First-principles data

low quartz (SiO2), Si-site C, charge +1, C1 symmetry, local vibrational mode: the highest of 2
functional: HSE06 at r2SCAN's lattice
remark: its lab check passed, but had no case like this
harmonic wavenumber: 1574 cm-1

Si(100)-(2×1), with one H on each dimer atom, band of the Si-H stretch of SiH bonded to three Si (4 modes per cell) at the reacting site before the step Si-H* + RuCp2 → Si-Ru(C5H5)* + CpH, 1.2 nm² cell
functional: DFT-PBEsol
harmonic wavenumber (intensity-weighted mean): 2096 cm-1